{"formula": "C5H4N2O2", "sg": "P21/m", "case": "at 1 GPa", "xc": "r2SCAN+D3(BJ)", "remark": "doubtful", "CBM effective mass [mₑ]": 2.86}
{"formula": "PbMg2Se2Te", "sg": "Immm", "xc": "r²SCAN", "CBM effective mass [mₑ]": 0.32}
{"formula": "Be2Cd3Se2Te3", "sg": "R3m", "xc": "MGGAC", "CBM effective mass [mₑ]": 0.22}
{"formula": "BaAl2Ga2O7", "sg": "P63/m", "xc": "r²SCAN", "CBM effective mass [mₑ]": 0.38}
{"formula": "Mg2AsBiO6", "sg": "R3", "xc": "LDA", "CBM effective mass [mₑ]": 0.74}
{"formula": "alpha-cristobalite SiO2", "sg": "P41212", "case": "+1.5% shear strain between [001] and [110]", "xc": "r²SCAN", "CBM effective mass [mₑ]": 0.53, "expt.": "SiO2 (amorphous): electron mass = 0.5 m_e (film, tunnelling effective mass, thermally grown thin oxide, Fowler-Nordheim tunnelling)"}
{"formula": "cinnabar-type HgSe", "case": "+1.2% shear strain between [11-20] and [1-100]", "xc": "r2SCAN+rVV10", "CBM effective mass [mₑ]": 0.62, "expt.": "unstrained HgSe (F-43m): electron mass = 0.03 m_e (density-of-states)"}
{"formula": "W3MoS8", "sg": "Imm2", "xc": "r2SCAN+D3(BJ)", "remark": "doubtful", "CBM effective mass [mₑ]": 0.57}
{"formula": "InGaO3", "sg": "P61", "case": "-2% uniaxial strain along [0001]", "xc": "PBEsol", "CBM effective mass [mₑ]": 0.32}
{"formula": "LiLuNiSi", "sg": "F-43m", "xc": "r²SCAN", "CBM effective mass [mₑ]": 0.62}
{"formula": "K2NaLaF6", "sg": "I4/m", "case": "-0.75% biaxial strain in the (001) plane", "xc": "PBEsol", "CBM effective mass [mₑ]": 0.56}
{"formula": "C10HgMn2O10", "sg": "P-1", "case": "at 3 GPa", "xc": "r2SCAN+rVV10", "remark": "doubtful", "CBM effective mass [mₑ]": 2.24}
{"formula": "Cu4Al4Se7S", "sg": "Imm2", "xc": "PBEsol", "CBM effective mass [mₑ]": 0.12}
{"formula": "MgAgAlTe3", "sg": "Cm", "xc": "r²SCAN", "CBM effective mass [mₑ]": 0.19}
{"formula": "Sr2CoZnO2Se2", "sg": "P3m1", "xc": "r²SCAN", "CBM effective mass [mₑ]": 2.04}
{"formula": "C7H13ClN2O5", "sg": "P21/c", "case": "+2.4% shear strain between [001] and [010]", "xc": "LDA", "CBM effective mass [mₑ]": 3.69}
{"formula": "α-Zn2V2O7", "case": "at 4.5 GPa", "xc": "r²SCAN", "CBM effective mass [mₑ]": 1.45}
{"formula": "YGaBr6", "sg": "Fm-3m", "xc": "r²SCAN", "CBM effective mass [mₑ]": 0.28}
{"formula": "Nb2O5", "sg": "P-1", "case": "at 12 GPa", "xc": "LDA", "CBM effective mass [mₑ]": 1.36, "expt.": "Nb2O5 (phase not stated) at ambient pressure: electron mass = 3 m_e (density-of-states)"}
{"formula": "Au2Mo2O7", "sg": "P-1", "xc": "HSE06", "remark": "doubtful", "CBM effective mass [mₑ]": 1.51}
{"formula": "Sr2AlNbO6", "sg": "Fm-3m", "xc": "LMBJ", "remark": "doubtful", "CBM effective mass [mₑ]": 1.22}
{"formula": "Cs2HgSe2", "sg": "C2/m", "case": "+2.4% biaxial strain in the (001) plane", "xc": "PBEsol", "CBM effective mass [mₑ]": 0.37}
{"formula": "Cs2Ca2PAs", "sg": "I-4m2", "xc": "BEEF-vdW", "CBM effective mass [mₑ]": 0.35}
{"formula": "Mg2Al2Se5", "sg": "P-3m1", "xc": "rev-vdW-DF2", "CBM effective mass [mₑ]": 0.17}